DFT results

Rb₂MgPd₂O₆ (rubidium magnesium palladium oxide) (space group C2/m) by r2SCAN meta-GGA => rubidium electric field gradient (Vzz) -12.7 ×10²¹ V/m², Rb quadrupolar asymmetry parameter ηQ 0.02, absolute value of the nuclear quadrupole coupling constant of rubidium 41.1 MHz, highest Rb NQR frequency 20.5 MHz, magnesium electric field gradient (Vzz) 1.40 ×10²¹ V/m², Mg quadrupolar asymmetry parameter ηQ 0.10